Calculations on an O atom (bonded to 1 In, 1 Ga and 1 Zn; 3.58 Å from the defect) at interstitial H (charge +1; as a hydroxyl; nearest metals Zn at 2.5 Å, Zn at 2.5 Å, In at 2.6 Å, In at 2.8 Å and In at 3.1 Å) in InGaZnO$_4$ with an amorphous structure with r2SCAN (remark: not checked against measurements; a learned potential made the glass; includes a lasting rearrangement of the glass; without the cell's charged background, about 0.2 eV higher per unit of positive charge; with the core hole its sign may differ) yield an initial-state O 1s binding-energy shift (relative to its element's mean in the defect-free film) of -0.06 eV and an initial-state O 1s binding-energy shift (relative to the same atom without the defect) of 0.05 eV.

With optB88-vdW//r²SCAN+rVV10, we obtain for the reaction [C2H3O2]* + HfCp(OMe)3 → OMe* + [C2H3O2]Hf(C5H5)(OMe)2 (HfCp(OMe)3 = (cyclopentadienyl)trimethoxohafnium) at a full inhibitor layer of acetic acid (bound by AcOH + OH* → C2H3O2* + H2O; 3.4 per nm²) on a-SiO$_2$ slab with 4.1 surface OH per nm² (1.45 nm² cell) (remark: not checked against measurements; one patch of a glass that a learned potential made; the slab has a lower form) a transition-state energy (relative to the separated reactants) of -0.23 eV, an activation barrier (from the adsorbed state) of 0.80 eV, a reaction energy (from the separated reactants to the adsorbed products) of -1.54 eV and a reaction energy (from the separated reactants to the separated products) of -0.36 eV.

Calculations on CH$_3$F* → CH$_3$* + F* on the Al-terminated RuAl(100) surface with optB88-vdW//rev-vdW-DF2 (remark: the same calculation in rev-vdW-DF2 missed its lab check; a structure isn't fully relaxed) yield an activation barrier from the adsorbed reactant of 0.26 eV and an energy of the transition state relative to the gas-phase reactant of -0.08 eV.

Calculations on Ru(cyclo[CCHCHCHCH]) adsorbed on Ru(10-15) with r²SCAN+rVV10//rev-vdW-DF2 (remark: the same calculation in rev-vdW-DF2 missed its lab check) yield a formation energy (against Ru(s), CH4(g) and H2(g)) of 4.62 eV.

Calculations on P21/c HfO$_2$ (stress-free) with r²SCAN+rVV10 (remark: not checked against measurements) yield a mean optical permittivity of 4.58.

Calculations on the reaction Ge2H6(g) → GeH3* + GeH3* (dissociative adsorption; the two halves go to facing atoms of two dimer rows) at whichever two nearby dimer atoms give the lowest path (bare Si and bare Si) on clean Si(001)-(2×1) under +1.5% biaxial strain (2.44 nm² cell) with r²SCAN+rVV10 (remark: the path was followed in a higher electronic state) yield a length of the new Ge-Si bond in the product (shorter of two) of 2.38 Å and a length of the new Ge-Si bond in the product (longer of two) of 2.38 Å.

With r²SCAN+rVV10, we obtain for 1-hexyne adsorbed on bare Cu(111) (0.88 nm² cell) a shortest distance from the molecule's C to the surface's Cu of 2.02 Å, an elongation of the molecule's most stretched C-C bond on adsorption of 14 % and a net Bader charge of the adsorbed molecule of -0.70 e.

Calculations on the gas-phase protolysis Pt(acac)2 + CH3OH → Pt(CH3O)(acac) + Hacac (Hacac: acetylacetone (enol), acac: acetylacetonate) with collision-limit rate theory on ωB97M-V//ωB97X-D3(BJ) (remark: this method missed its lab check on rates; no saddle was found, and the real rate may be far lower) yield a log10 of an upper bound on the reaction probability per collision (100 °C, high-pressure limit) of -25.1, a log10 of an upper bound on the reaction probability per collision (200 °C, high-pressure limit) of -19.2, a log10 of an upper bound on the reaction probability per collision (300 °C, high-pressure limit) of -15.3 and a log10 of an upper bound on the reaction probability per collision (400 °C, high-pressure limit) of -12.7.

With RPBE ΔSCF on r²SCAN+rVV10 geometries, we obtain for a C atom (in C2H6N; bonded to 3 H and N; one of 2 alike) of the adsorbed product of the step SiMe3(NMe2) → SiMe3* + NMe2* on adsorbate-free Mo(110) (coverage 0.89 per nm²) (remark: not checked against measurements; the product may have lower forms) a core-level C 1s binding-energy shift (relative to C bonded to 3 H and N in gaseous SiMe3(NMe2), after adding the adsorbate-free surface's work function) of -1.29 eV.

Calculations on Sb on Sn's site in free-standing monolayer SnO with HSE06 (remark: such sites, shapes and spins missed their lab check) yield a net spin moment (charge +1) of 0.0 μB, a distance from the Sb atom to its nearest neighbour, O (charge +1) of 2.01 Å, a Bader charge of the Sb atom (charge +1) of 1.91 e, a net spin moment (charge 0) of 1 μB, a distance from the Sb atom to its nearest neighbour, O (charge 0) of 2.04 Å and a Bader charge of the Sb atom (charge 0) of 1.32 e.

With r2SCAN, we obtain for a $\mathrm{Cu_{N}}$ center in Nb$_4$N$_3$ [I4/mmm, #139] (the lowest of the inequivalent sites) (remark: not checked against measurements) a solution energy (against bulk Cu and N2) of 5.79 eV.

Calculations on gaseous CrI3⁻ (quintet, anion of: chromium triiodide) with ωB97X-D3(BJ) yield a shortest Cr-I distance (center to ligand) of 2.589 Å, a longest Cr-I distance (center to ligand) of 2.609 Å, a smallest I-Cr-I angle of 110 degrees and a largest I-Cr-I angle of 139 degrees.

With LAK on r²SCAN geometries, we obtain for a Zn atom (neighbours O at 1.90, 1.95 and 2.09 Å; nearest metal Zn at 2.66 Å; 1.29 Å from the defect) with the most spin in its sphere at an O vacancy (charge +1; the missing O was bonded to 1 In and 3 Zn; nearest metals Zn at 1.3 Å, Zn at 1.7 Å, Zn at 2.3 Å, In at 2.6 Å and Zn at 3.3 Å) in amorphous In-Zn oxide (In:Zn = 1:5) (remark: not checked against measurements; a learned potential made the glass; it may ionize in a larger cell; the isotropic part lacks core polarization; this form is never the stable one in HSE06) an isotropic ⁶⁷Zn hyperfine coupling of 264 MHz, a principal ⁶⁷Zn hyperfine value (smallest in size) of 252 MHz, a principal ⁶⁷Zn hyperfine value (middle in size) of 256 MHz and a principal ⁶⁷Zn hyperfine value (largest in size) of 285 MHz.